Ni$_{2}$CuAg in F$\bar{4}$3m by MACE-MPA-0 (machine-learned potential) => elastic stiffness coefficient c$_{11}$ 122.9 GPa, elastic stiffness coefficient c$_{12}$ 141.1 GPa, elastic stiffness coefficient c$_{44}$ 78.39 GPa
CuZn$_{4}$O$_{5}$ in Imm2 by MACE-MPA-0 (machine-learned potential) => lowest ω$_{opt}$(Γ) (< 0 if imaginary) 64.08 1/cm